Nb2Ni [I4/mcm] / r²SCAN / crystallographic density Dx 8.69 g/cm3 / decomposition energy ΔEd (compound minus competing phases) -18 meV/atom / cohesion energy 6.01 eV atom⁻¹ / electronic DOS g(EF) 1.18 per eV per atom
Li2MgZnSb2 [I-42d] / rev-vdW-DF2 / crystallographic density Dx 4.18 g/cm3 / decomposition energy ΔEd (compound minus competing phases) 16 meV/atom
ScNbB4 [P6/mmm] / r²SCAN / crystallographic density Dx 5.27 g/cm3 / cohesion energy 6.81 eV atom⁻¹ / electronic DOS g(EF) 0.15 per eV per atom
AsPO4 [P2_1] / r²SCAN / crystallographic density Dx 3.64 g/cm3 / decomposition energy ΔEd (compound minus competing phases) 17 meV/atom / cohesion energy 4.79 eV atom⁻¹